Within HSE06+D3, BiSb5Se9 [No. 157] is found to have an energy of mixing ΔE_mix (reference states: Bi2Se3 and Sb2Se3, both in space group P-3m1) of -1.162 meV atom⁻¹. Bi4Sb2Se9 [C2/m] was studied in HSE06+D3, where its energy of mixing ΔE_mix (reference states: Bi2Se3 and Sb2Se3, both in space group P-3m1) equals -4.275 meV atom⁻¹.